Calculated properties

According to r2SCAN on HSE06 geometries, the Mg_Si–N_C pair in 4H-silicon carbide (4H polytype, charge 0, spin 1/2, on the hexagonal site of C and the quasi-cubic site of Si, about C1 symmetry, nucleus: Si with 4 C at 1.85 to 1.89 Å, 1.85 Å from the atom with the most spin) has a Voronoi spin population of the atom of -0.002 electrons. According to PBEsol on HSE06 geometries, the Sc_Hf–Zr_Hf pair in monoclinic hafnium oxide (charge +1, spin 1, about C1 symmetry, nucleus: Hf with 7 O at 2.04 to 2.24 Å, 2.16 Å from the atom with the most spin) has a Voronoi spin population of the atom of -0.009 electrons. According to r2SCAN on HSE06 geometries, the Al_Zr–C_O pair in ordered Hf0.5Zr0.5O2 [No. 7] (polar orthorhombic phase, Hf and Zr in alternate (001) planes, charge 0, spin 1/2, on the O site with 1 Hf and 2 Zr at a mean 2.11 Å, about C1 symmetry, nucleus: O with 1 Zr at 2.03 Å and 2 Hf at 2.04 to 2.12 Å, 3.07 Å from the atom with the most spin) has a Voronoi spin population of the atom of 0.016 electrons. According to PBEsol on HSE06 geometries, Ga on Si's site next to interstitial Cr in diamond cubic Si [Fd-3m] (charge 0, spin 5/2, about C3v symmetry, nucleus: Si with 4 Si at 2.32 to 2.42 Å and 1 Cr at 2.50 Å, 2.5 Å from the atom with the most spin, mean of 3 alike) has a Voronoi spin population of the atom of 0.126 electrons.